Computed values

Calculations on a C dangling bond (backed by three Si) with B in place of the C near the interface of SiO2 on the polar faces of 4H-SiC (1.0 Å into the 4H-SiC from interface 2, the C face, (000-1), of 4H-SiC against SiO2) with HISS (remark: one site in one model; not checked against measurements) yield a passivation reaction energy (negative if exothermic) exchanging atoms with α-rhombohedral B and graphite (Fermi level at mid-gap of 4H-SiC) of 1.02 eV.